Calculated properties

According to r2SCAN+D3(BJ), monoclinic Sc2SiBr2 (space group C2/m, #12) has a lattice constant a of 6.619 Å, a lattice constant b of 3.822 Å, a lattice constant c of 9.841 Å, a density of 3.803 g/cm³, a mean distance to the nearest neighbour of 2.719 Å and a mean distance from Si to its 6 nearest neighbours of 2.680 Å.